| Compound | Symmetry | Theory | Remark | Result |
|---|---|---|---|---|
| Nb2Ba5O10 | #36 | r2SCAN | signs depend on the cell's orientation | second-harmonic coefficient (d32) -1.72 pm/V; second-harmonic coefficient (d31) 1.51 pm/V; second-harmonic coefficient (d33) 0.24 pm/V |
| Ca4BiSbO | I4mm | r2SCAN | signs depend on the cell's orientation | second-harmonic coefficient (d31) -2.70 pm/V; second-harmonic coefficient (d33) 1.91 pm/V |
| CdCu2SiSe3S | #8 | r2SCAN | signs depend on the cell's orientation | second-harmonic coefficient (d32) 34.2 pm/V; second-harmonic coefficient (d31) -14.0 pm/V; second-harmonic coefficient (d33) 10.9 pm/V; second-harmonic coefficient (d13) -2.13 pm/V; second-harmonic coefficient (d12) 0.74 pm/V; second-harmonic coefficient (d11) -0.33 pm/V |
| indium sesquiselenide (In2Se3) | #9 | r2SCAN | signs depend on the cell's orientation | second-harmonic coefficient (d33) 103 pm/V; second-harmonic coefficient (d12) 49.5 pm/V; second-harmonic coefficient (d32) -37.0 pm/V; second-harmonic coefficient (d11) -28.6 pm/V; second-harmonic coefficient (d31) -26.1 pm/V; second-harmonic coefficient (d13) 4.89 pm/V |